When a B_{i}^0 center in Au8Ni4Ba (space group I4/mmm) (periodic cell with 26 atoms) is calculated with r2SCAN+rVV10, the D(E) averaged from about 0.4 eV below to about 0.4 eV above EF is 0.648 states/eV per atom.

We ran r2SCAN+D3(BJ)-ATM on an Ag_{Ca} center in cubic BiAuCa (1-in-8 replacement) and found that its D(E) averaged from about 0.4 eV below to about 0.4 eV above EF is 0.145 states/eV per atom.

We ran r²SCAN on a Hf_{Ti} center (14-fold site) in AlRu5Ti4 (space group P4/mmm) (with 5% hafnium) and found that its D(E) averaged from about 0.4 eV below to about 0.4 eV above EF is 0.258 states/eV per atom.

We ran LDA on Rh substituting for Co in Cr2Co (space group I4/mmm) (1 in 9) and found that its D(E) averaged from about 0.4 eV below to about 0.4 eV above EF is 1.040 states/eV per atom.